vdW-DF-cx gives ordered HfSe2I1.5Br0.5 (P1, triclinic) (remark: doubtful: it includes the strain energy of another functional's geometry) a mixing enthalpy with respect to C2/m HfSe2I2 and C2/m HfSe2Br2 of 6.300 meV atom⁻¹.